We ran r2SCAN on r2SCAN+rVV10 geometries on an O atom (in C9H17HfN2O3; bonded to 2 O) of the adsorbed product of the step O-Hf(C5H5)(NMe2)2* + O3 → O-Hf(NMe2)2(C5H5O3)* (earlier: HfCp(NMe2)3 binds at O-H and loses NMe2 as HNMe2) on hydroxylated (-111) surface of monoclinic HfO2 with 2.3 terminal and 2.3 bridging OH groups per nm² (surface coverage 0.76 nm⁻²) (remark: the product may have lower forms) and found that its Bader charge of O (ground state) is -0.05 e.
When an O atom (bonded to 2 In and 2 Zn; 2.94 Å from the defect) at interstitial H (charge -1; as H on metal; nearest metals In at 1.7 Å, Zn at 2.4 Å, Zn at 2.4 Å, Zn at 2.5 Å and In at 2.8 Å) in amorphous In-Ga-Zn oxide (In:Ga:Zn = 3:1:2) is calculated with r²SCAN (remark: not checked against measurements; a learned potential made the glass; usually not the lowest form at this charge; without the cell's charged background, about 0.2 eV higher per unit of positive charge; with the core hole its sign may differ), the initial-state O 1s binding-energy shift (relative to its element's mean in the defect-free film) is 0.29 eV and the initial-state O 1s binding-energy shift (relative to the same atom without the defect) is -0.09 eV.
We ran ωB97M-V//ωB97X-D3(BJ) on the gas-phase ion-pair formation e⁻ + PhNMe2 → Ph⁺ + NMe2⁻ + e⁻ (parent molecule: N,N-dimethylaniline) (remark: not checked against measurements) and found that its thermochemical threshold energy at 0 K is 11.62 eV.
When Er incorporated on the Al sublattice in corundum (alumina) (direction-averaged value for charge-neutral defects) is calculated with r2SCAN + T-matrix and Boltzmann transport (remark: this method missed its lab check; may not be converged in the phonon mesh), the lattice thermal conductivity at 300 K (1e17 defects/cm³) is 39.5 W/(m K), the lattice thermal conductivity at 300 K (1e18 defects/cm³) is 39.0 W/(m K), the lattice thermal conductivity at 300 K (1e19 defects/cm³) is 36.3 W/(m K), the lattice thermal conductivity at 300 K (1e20 defects/cm³) is 26.3 W/(m K) and the lattice thermal conductivity at 300 K (1e21 defects/cm³) is 10.8 W/(m K).